With HSEsol, we obtain for a Mg–Si defect pair (Mg$_\text{Al}$–Si$_\text{Al}$) in sapphire (alumina) (in its lowest form at each charge) (remark: the pair may not be bound; not checked against measurements) a lowest principal value of the elastic dipole (positive if it expands the crystal) (charge -2, Fermi level at the valence band top) of 6.9 eV, a middle principal value of the elastic dipole (positive if it expands the crystal) (charge -2, Fermi level at the valence band top) of 29.4 eV and a highest principal value of the elastic dipole (positive if it expands the crystal) (charge -2, Fermi level at the valence band top) of 31.8 eV. With HSE06 (relaxed in HSE06), we obtain for a-In-Sn-O (In:Sn = 9:1) containing an H_i defect (153-atom sample no. 6, Fermi level at the conduction band minimum, against ½H2) (remark: a learned potential made the glass; not checked against measurements) a formation energy at the most stable site (charge +1) of -1.84 eV and a formation energy at the most stable site (charge -1, counting only the hydride at -1) of 1.21 eV. With DFT-r2SCAN, we obtain for ordered As-for-Ge substitution (1 per 16 Ge sites) in germanium (Ge) [Fd$\bar{3}$m] (neutral Ge15As cell of symmetry F-43m, in shear on (111) along [11-2], other stresses relaxed) a true shear stress (at 38.5% shear strain) of 5.55 GPa and a true shear stress (at 42% shear strain) of 5.44 GPa. Calculations on a surface W atom (bonded to 10 W, and to Cl and Ta of the adsorbate; 0.1 Å above the adsorbate-free surface's top heavy atom; one of 2 alike) beside intact adsorbed TaCl5 on bare W(110) (coverage 0.88 per nm²) with RPBE ΔSCF on r2SCAN+rVV10 geometries (remark: its lab check passed, but had no case like this; partly dissociated, with a bond stretched by over 18%; at best metastable, as a reacted form is lower) yield a core-level W 4f7/2 binding energy (from the Fermi level, calibrated to one measured line) of 31.30 eV and a core-level W 4f7/2 binding-energy shift (relative to the substrate's own line) of -0.09 eV. With BEEF-vdW on rev-vdW-DF2 geometries, we obtain for an ordered monolayer of the amine C4H11N (R-NH2 → RNH2*, R = butyl) on bare RuO2(110) (5.1 molecules per nm², 2 per cell) (remark: this kind of calculation missed its lab check; r2SCAN+rVV10's magnetism here may be an artefact; such changes were mostly too negative; without spin, though the layer may be magnetic) a change in work function on coating of -2.77 eV. Calculations on interstitial O in zirconium nitride (ZrN) [Fm$\bar{3}$m] (most stable site, O next to 4 Zr and 4 N, O taken from H2O with release of H2) with r2SCAN+rVV10 on rescaled r2SCAN geometries (remark: not checked against measurements) yield a solution energy (without zero-point energy) of 1.59 eV and a solution energy (with zero-point energy from r2SCAN) of 1.41 eV. With PBEsol on r2SCAN geometries, we obtain for the recoil ejection of RuO from the surface of initially clean Ru(0001) with 11.9 O atoms added per nm² (kick along the outward normal to the group RuO as a whole with ligands that it shared with its neighbours, which has 9 Ru-Ru, 2 Ru-O and 2 O-Ru bonds to the surface and whose Ru lies 1.20 Å below the highest atom, 0.76 nm² cell at 0 K) (remark: the same calculation in r2SCAN missed its lab check on differences between elements' cohesive energies) a frozen-atom removal energy (to take neutral RuO far away with every atom frozen) of 11.43 eV. Calculations on interphase-boundary diffusion of F along coincidence-matched W(110)/N-terminated TiN(111) (matched at 14:13 surface cells, rotated by 0.8°, TiN strained by 0.8% and -2.2%) with DFT-r2SCAN (remark: this method missed its lab check; an idealized interface; metastable, as the host can rebuild around the defect) yield an activation energy including any defect formation (along [-111]) of 3.14 eV, an activation energy including any defect formation (along [1-12]) of 3.14 eV, an activation energy in the easiest direction minus the bulk's of 2.19 eV and an activation energy in the easiest direction minus the bulk's, plus the segregation energy of -1.63 eV. With DFT-HSE06, we obtain for (Mg, Mo)-codoped w-GaN with Mg on 37.5% and Mo on 12.5% of cation sites (stress-free, one quasi-random Ga24Mg18Mo6N48 cell, single domain) (remark: not checked against measurements) an elastic constant C11 of 242 GPa, an elastic constant C12 of 104 GPa, an elastic constant C13 of 79 GPa, an elastic constant C33 of 185 GPa and an elastic constant C44 of 67 GPa. Calculations on a Ge–Si defect pair (Ge$_\text{Al}$–Si$_\text{Al}$) in wurtzite aluminum nitride [P6$_3$mc] (charge +1, spin 1/2, about Cs symmetry, nucleus: Al with 4 N at 1.88 to 1.90 Å, 3.13 Å from the atom with the most spin, mean of 2 alike) with DFT-HSE06 (remark: this charge is never the stable one; the isotropic part lacks core polarization) yield an isotropic ²⁷Al hyperfine coupling a of -9.84 MHz and an axial ²⁷Al hyperfine coupling b (A∥ = a + 2b) of 0.36 MHz. With r2SCAN+rVV10, we obtain for a Cl atom (bonded to Si, and to Ti of the surface; one of 2 alike) of intact adsorbed SiCl4 on OH-terminated anatase TiO$_2$(001) (4.7 terminal OH nm⁻²) (coverage 0.78 per nm²) (remark: the real surface's full reconstruction is left out) a bond length Cl-Si of 2.28 Å, a bond length Cl-Ti (to the surface) of 2.48 Å and a height above the adsorbate-free surface's top heavy atom of 0.8 Å. Calculations on (La, Cl)-codoped ZrO$_2$ in the antipolar Pbca structure (3.12% cation and 1.56% anion substitution, respectively) (stress-free, one quasi-random Zr31LaO63Cl cell) with r2SCAN+rVV10 (remark: not checked against measurements) yield an energy relative to the polar Pca21 phase of -16.1 meV per formula unit.